{"formula": "C8H8N8S2Zn", "sg": "No. 2", "xc": "r2SCAN+rVV10", "mean Zn Bader volume [Å^3]": 11.5, "mean C Bader volume [Å^3]": 9.1, "mean N Bader volume [Å^3]": 15.2, "mean H Bader volume [Å^3]": 5.7, "mean S Bader volume [Å^3]": 30.8}
{"formula": "Sc2Se2Te", "sg": "No. 71", "xc": "r2SCAN+rVV10", "mean Sc Bader volume [Å^3]": 11.0, "mean Te Bader volume [Å^3]": 44.0, "mean Se Bader volume [Å^3]": 33.4}
{"formula": "Ba2Br6Ge", "sg": "No. 14", "xc": "r2SCAN+rVV10", "mean Ba Bader volume [Å^3]": 27.0, "mean Ge Bader volume [Å^3]": 17.2, "mean Br Bader volume [Å^3]": 37.3}
{"formula": "CdCe2Rb3S6", "sg": "No. 12", "xc": "r2SCAN+rVV10", "mean Rb Bader volume [Å^3]": 27.5, "mean Ce Bader volume [Å^3]": 19.3, "mean Cd Bader volume [Å^3]": 18.1, "mean S Bader volume [Å^3]": 32.3}
{"formula": "As2MnZr", "sg": "No. 129", "xc": "r2SCAN", "mean Zr Bader volume [Å^3]": 14.3, "mean Mn Bader volume [Å^3]": 12.8, "mean As Bader volume [Å^3]": 21.3}
{"formula": "AgTe2", "sg": "No. 58", "xc": "r2SCAN+rVV10", "mean Ag Bader volume [Å^3]": 19.9, "mean Te Bader volume [Å^3]": 33.2}
{"formula": "Sr2SnO4", "sg": "Cmce", "xc": "r2SCAN", "mean Sr Bader volume [Å^3]": 17.1, "mean Sn Bader volume [Å^3]": 9.4, "mean O Bader volume [Å^3]": 15.1}
{"formula": "AuMgO6Se2", "sg": "No. 12", "xc": "r2SCAN", "mean Mg Bader volume [Å^3]": 4.8, "mean Au Bader volume [Å^3]": 21.8, "mean Se Bader volume [Å^3]": 16.2, "mean O Bader volume [Å^3]": 14.9}
{"formula": "In2NbTi3", "sg": "No. 65", "xc": "r2SCAN", "mean Ti Bader volume [Å^3]": 13.0, "mean Nb Bader volume [Å^3]": 22.2, "mean In Bader volume [Å^3]": 24.6}
{"formula": "C5H9NO2PbS", "sg": "No. 4", "xc": "r2SCAN+rVV10", "mean N Bader volume [Å^3]": 12.9, "mean H Bader volume [Å^3]": 5.7, "mean Pb Bader volume [Å^3]": 25.3, "mean C Bader volume [Å^3]": 7.3, "mean O Bader volume [Å^3]": 15.9, "mean S Bader volume [Å^3]": 25.3}
{"formula": "cesium uranyl nitrate", "sg": "No. 167", "xc": "r2SCAN", "mean Cs Bader volume [Å^3]": 36.0, "mean U Bader volume [Å^3]": 14.8, "mean N Bader volume [Å^3]": 6.1, "mean O Bader volume [Å^3]": 16.7}
{"formula": "AgBa2Si", "sg": "No. 38", "xc": "r2SCAN", "mean Ba Bader volume [Å^3]": 33.3, "mean Ag Bader volume [Å^3]": 33.7, "mean Si Bader volume [Å^3]": 36.5}